formula & case & theory & remark & QCC C_Q for In-115 [MHz] \\
\hline
a-InGaZnO$_{4}$ (low density, 5.53 g/cc) & In atom (bonded to 6 O; 3.14 Å from the defect) at interstitial H (charge +1; as a hydroxyl; nearest metals Zn at 2.4 Å, Ga at 2.6 Å, Ga at 2.6 Å, In at 3.1 Å and Zn at 3.2 Å) & HSE06 on r2SCAN geometries & such values missed their lab check, which had only other elements; a learned potential made the glass & 121 \\